Computed values

Ta2Mo2CN in P-3m1 by r2SCAN+SOC -> atomic volume 13.1 Å^3/atom
SrCaTe4 in P4/nbm by HSE06 -> atomic volume 33.1 Å^3/atom